DFT results

compound & space group & system & theory & result \\
\hline
Ga₁₂ZnBa₄Ge₄P₆ & I4̄3m & - & HSE06 hybrid DFT & theoretical smallest direct band-gap energy Eg,dir 1.35 eV \\
Ca2Y3Te4F2 & P-3m1 & - & r²SCAN+rVV10, for the best-conducting or the mean polarisation & energy of the lowest-lying plasmon mode for the most conducting or the mean polarization 1.90 eV \\
CdSe & Pa-3 & - & HSE06 hybrid DFT & magnetization M 0.00 μB per atom \\
TiHf₂N & Immm & - & r2SCAN meta-GGA & magnetization M 0.00 μB per atom \\
Ni₃Zn₁₀O₁₆ & C2/m & - & r2SCAN meta-GGA & rigidity modulus 64 GPa; Young modulus 168 GPa \\
PdCa₂Na₇ & P4/mmm & (001) face & RPBE & H adsorption energy (RPBE) 0.14 eV \\
Ra6Hf5TiO18 & C2/m & - & r2SCAN meta-GGA & low-frequency dielectric constant 163.6 \\
Rh₂Bi₂O₇ & Fd3̄m & - & SCAN & cell volume per atom 12.3 Å³ per atom \\
Tl₂Si₂O₅ & R32 & (0001) face & r2SCAN meta-GGA & surface energy per unit area 0.17 J m⁻² \\
V₄CaO₉ & P4/n & temperature: 300 & r²SCAN+U & four-phonon scattering fraction for heat-carrying modes at room temperature from the Boltzmann transport equation with r2SCAN+U 5.8 %; phonon mean free path at 50% cumulative lattice thermal conductivity at room temperature (BTE, r2SCAN+U) 45.8 nm \\
CrVB₂ & Amm2 & spin-orbit: if heavy & r2SCAN meta-GGA & electrical resistivity of a square nanowire 8 nm wide at room temperature (r2SCAN, with any SOC correction) 21.2 μΩ·cm \\
Hg₃Ag & Pm3̄m & - & G0W0 from r²SCAN & G0W0 quasiparticle lifetime of electrons 2 eV above the Fermi level 12.0 fs; electron IMFP at 2 eV (G0W0) 16.3 nm; electron IMFP at 5 eV (G0W0) 3.9 nm; hot-hole lifetime at 2 eV (G0W0) 9.3 fs; hole λ_inel (2 eV, G₀W₀) 9.4 nm \\
LaLu2Si6N11 & P4bm & - & r2SCAN meta-GGA & volumetric mass density 5.54 g/cc; energy relative to competing phases 49 meV per atom; atomisation energy per atom 6.14 eV atom⁻¹ \\
Pd₂Te₃ & R3̄c & - & DFT (PBEsol) & magnetization M 0.00 μB per atom \\
Ta₂YO₅N & Pc & (011) face & r2SCAN meta-GGA & surface energy per unit area 1.52 J m⁻² \\
Au₅Ta₃Mg₄ & P4/mmm & - & r2SCAN meta-GGA & rigidity modulus 49 GPa; Young modulus 130 GPa \\